Task: estimate the r2SCAN molecular dynamics result for one impact of a neutral 35 eV Ar atom on Si0.5Ge0.5(100)-(2×1), with one Cl on each dimer atom (incident along the normal, aimed at a point 0.1 Å from the highest atom, which is Cl, on a line that passes 0.10 Å from Cl 2.0 Å above the top and 0.75 Å from Ge at the top, slab at 0 K, depths below the host's highest atom, negative above it) (remark: one trajectory, not a mean).
Answer: depth of the projectile (at 53.5 fs) -3.48 Å, depth of the projectile (at 75.4 fs) -3.98 Å, depth of the projectile (at 99.5 fs) -4.53 Å and depth of the projectile (at 123.8 fs) -5.08 Å